{"formula": "Ca2CuO3 (dicalcium cuprate)", "sg": "Immm, orthorhombic", "experiment": "ordered moment = 0.1 μB (for Cu, approximate value)", "xc": "r2SCAN+rVV10", "largest atomic moment [μB]": 0.48, "magnetisation [T]": 0.00, "lead of parallel spins over the best other order [meV per magnetic atom]": -85}
{"formula": "BiMg2VO6", "sg": "Cmcm, orthorhombic", "xc": "r²SCAN", "depth of the self-trapped hole's level [eV]": 1.94, "hole self-trapping energy [eV]": 0.392}
{"formula": "Ba2La2Se5", "sg": "Cmce, orthorhombic", "xc": "r2SCAN+rVV10", "magnetic moment [μB/atom]": 0.00}
{"formula": "MgZn2S3", "sg": "Cmc21", "xc": "a fit to the RPA's screening (on r2SCAN's bands)", "inverse range of the screening [Å⁻¹]": 1.25}
{"formula": "Tm5MgIn3", "sg": "P63/mcm, hexagonal", "xc": "r²SCAN", "remark": "4f moments left out; the magnetic order is undecided", "largest atomic moment [μB]": 0.12, "magnetisation [T]": 0.04, "size of the spin polarisation at Fermi level [%]": 10}
{"formula": "SrPt4As6", "sg": "C2/c, monoclinic", "xc": "HSE06", "computed band gap [eV]": 0.44}
{"formula": "Y3ZnN", "sg": "Pnma, orthorhombic", "xc": "r²SCAN", "magnetic moment [μB/atom]": 0.00}
{"formula": "Sm2InTe", "sg": "Cmcm", "xc": "r2SCAN+rVV10", "formation energy [eV/atom]": -1.18}
{"formula": "Sc2InS4", "sg": "Fd-3m, cubic", "xc": "r2SCANh", "magnetic moment [μB/atom]": 0.00}
{"formula": "Bi16Ge16TcTe47", "sg": "P1, triclinic", "xc": "r2SCAN+rVV10", "remark": "the magnetic order is undecided", "largest atomic moment [μB]": 2.45, "magnetisation [T]": 0.01, "lead of parallel spins over the best other order [meV per magnetic atom]": 0.0}
{"formula": "RbCu3Te2", "sg": "C2/m", "xc": "r2SCAN+rVV10", "magnetic moment [μB/atom]": 0.00}
{"formula": "Ca7Zr4ReO16", "sg": "P1", "xc": "r²SCAN", "formation energy [eV/atom]": -3.22}
{"formula": "Y2Fe2Co15", "sg": "R-3m", "xc": "r²SCAN", "density [g/cm³]": 8.08, "energy above competing phases [meV/atom]": 18, "cohesive energy [eV/atom]": 4.75, "states at Fermi level [per eV per atom]": 0.66}
{"formula": "Ce7Rh3", "sg": "P63mc", "xc": "r²SCAN", "magnetic moment [μB/atom]": 0.80}
{"formula": "Laves phase Mg2Cu3Si", "xc": "r²SCAN", "magnetic moment [μB/atom]": 0.00}
{"formula": "CsPd4Bi12", "sg": "Im-3, cubic", "xc": "r2SCAN+rVV10", "bulk modulus [GPa]": 67}
{"formula": "Zr3TlC2", "sg": "P63/mmc, hexagonal", "xc": "r²SCAN", "energy of the cheapest swap of two unlike atoms [eV]": 5.98}
{"formula": "Ca3(BO3)2 (tricalcium borate)", "sg": "R-3c, rhombohedral", "xc": "r²SCAN", "shear modulus [GPa]": 39, "Young's modulus [GPa]": 102}
{"formula": "Hg4CdTeS4", "sg": "I-4m2, tetragonal", "xc": "r2SCAN+rVV10", "elongation of the equilibrium shape": 1, "flatness of the equilibrium shape": 1.29, "share of the equilibrium shape on its main form of face [%]": 36, "mean surface energy of the equilibrium shape [J/m²]": 0.32, "formation energy of a 5 nm particle [eV per atom]": -0.215, "sphericity of the equilibrium shape": 0.88}
{"formula": "hexagonal zirconium(II) oxide (10-11) surface", "sg": "P-62m, hexagonal", "xc": "r²SCAN", "remark": "on (10−11), with the saddle 0.60 eV below the gas", "barrier to splitting gaseous NH3 in r2SCAN [eV]": 0.00}
{"formula": "Li2CuGe2", "sg": "R-3m", "case": "(02-21) surface", "xc": "r²SCAN", "surface energy [J/m2]": 0.41}
{"formula": "GaSb (gallium(III) antimonide)", "xc": "the study of doping limits (r2SCAN+rVV10, against HSE06's band edges)", "n-type doping limit below the conduction-band bottom [eV]": -0.12, "p-type doping limit above the valence-band top [eV]": -0.85, "higher doping limit [eV]": -0.12}
{"formula": "AgAu7", "sg": "Fm-3m", "xc": "r2SCAN+rVV10", "shear modulus [GPa]": 25, "Young's modulus [GPa]": 70}
{"formula": "Ba2BiSbO6", "sg": "R-3", "case": "(11-20) surface", "xc": "r²SCAN", "surface energy [J/m2]": 0.70}